Calculated properties

Crystal & Symmetry & System & Functional & Remark & Result \\
\hline
PdBaSb$_2$ & No. 63 & - & TM & doubtful & DOS within ~0.2 eV of E$_F$ 0.319 states/eV per atom \\
Sn$_3$HgTeSe$_3$ & No. 38 & keeping the PbSn$_3$TeSe$_3$ lattice & r²SCAN & - & DOS within ~0.2 eV of E$_F$ 0.333 states/eV per atom \\
CdSe & Fm-3m & +1.8% shear strain between [110] and [001] & MS-B86bl & doubtful: the average over energy may be far from the value at the Fermi level itself, and can even change the other way & DOS within ~0.2 eV of E$_F$ 0.264 states/eV per atom \\
IrAg7 & Fm-3m & at 9 GPa & HSE06 & - & DOS within ~0.2 eV of E$_F$ 0.310 states/eV per atom \\
Ga$_2$GeO & No. 122 & keeping the Al$_2$GeO lattice & r²SCAN & doubtful: the average over energy may be far from the value at the Fermi level itself, and can even change the other way & DOS within ~0.2 eV of E$_F$ 0.041 states/eV per atom \\
BiTi & No. 198 & - & r²SCAN & - & DOS within ~0.2 eV of E$_F$ 0.589 states/eV per atom; Voigt–Reuss–Hill shear modulus 39.96 GPa; E$_{Hill}$ 105.1 GPa; stiffness matrix element C11 168.6 GPa; stiffness matrix element C12 57.77 GPa; stiffness matrix element C44 32.03 GPa \\
EuAg2Si2 & I4/mmm & +1.6% biaxial strain in the (110) plane, other dimensions held & r²SCAN & - & DOS within ~0.2 eV of E$_F$ 1.029 states/eV per atom; spin polarisation near the Fermi level 73.96 %; maximum local spin moment 6.414 Bohr magnetons \\
SnInCa & No. 194 & at p = 0.5 GPa & LDA & doubtful & DOS within ~0.2 eV of E$_F$ 0.355 states/eV per atom \\